First-principles data

Crystal & Symmetry & System & Method & Remark & Result \\
\hline
GaP & F-43m & V_Ga defect at the 30° Shockley partial with Ga core, Burgers vector 1/6⟨112⟩, line along ⟨110⟩, glide plane (111), core structure: glide set, with its core atoms paired along the line, one defect per 15.4 Å of line & r²SCAN & this method missed its lab check in Si & defect–dislocation binding energy for q = 0, positive for attraction 2.34 eV \\
SiC & F-43m & substitutional Cu on the Si site at the Si core of a Lomer dislocation, Burgers vector 1/2⟨110⟩, line along ⟨110⟩, glide plane (001), core structure: 5/7 ring, one defect per 12.3 Å of line & r²SCAN & this method missed its lab check in Si; the crystal between the cell's cores is strongly sheared & binding energy to the dislocation (positive = attractive) at a Fermi level 0.34 eV above the VBM 1.24 eV; binding energy to the dislocation (positive = attractive) at a Fermi level 1.66 eV above the VBM 1.38 eV \\
Ge & Fd-3m & Pd interstitial at the 30° Shockley partial dislocation, Burgers vector 1/6⟨112⟩, line along ⟨110⟩, glide plane (111), core structure: glide set, with its core atoms paired along the line, one defect per 16.1 Å of line & r²SCAN & this method missed its lab check in Si & defect–dislocation binding energy for q = 0, positive for attraction 0.77 eV \\
CdTe & F-43m & interstitial H at the Cd core of the 30° Shockley partial, Burgers vector 1/6⟨112⟩, line along ⟨110⟩, glide plane (111), core structure: glide set, unreconstructed, one defect per 18.5 Å of line & HSE06 on r²SCAN geometries & the same calculation in r2SCAN missed its lab check in Si; includes the potential of a charged line, which depends on the cell & dislocation binding energy with the Fermi level at the middle of the band gap, positive if attractive, defect charge +1 in the bulk and -1 at the dislocation core 0.56 eV; defect–dislocation binding energy for q = +1, positive for attraction -0.06 eV; defect–dislocation binding energy for q = -1, positive for attraction 1.72 eV \\